Within RPBE, a single Ir adatom on Cu(100) (remark: the same calculation in r2SCAN+rVV10 missed its lab check on metal adatoms) is found to have an energy change on adsorbing an isolated atom on the surface (negative if bound) of -4.302 eV.
Within r²SCAN+rVV10, a single Cu adatom on one layer of pseudomorphic Cu on Ru(0001) (remark: this method missed its lab check on metal adatoms; the added element's arrangement is assumed) is found to have an energy change on adsorbing an isolated atom on the surface (negative if bound) of -3.252 eV.